Computed values

| Compound | Symmetry | Case | Functional | Remark | Result |
|---|---|---|---|---|---|
| Heusler InAu2Zr | Fm-3m | neutral Zr antisite on the In site, 32-atom cell, from the pure elements | MACE-MPA-0 (machine-learned potential) | - | E_f 0.22 eV |
| tetragonal ZrY2P3 | I4/mmm | neutral P self-interstitial, 30-atom cell, from the pure elements | PET-MAD-S 1.6 (machine-learned potential) | - | E_f 1.48 eV |
| trigonal Ta2Zr13Hf9N24 | P3 | far pair | DFT-r2SCAN | doubtful: the reference from which the result counts may be unsound | E(pair) − E(isolated defects) -0.038 eV |
| monoclinic AuFeSb4 (010) | P2_1/c | 6.4 Å film | DFT-HSE06 | - | theoretical band gap 0.00 eV |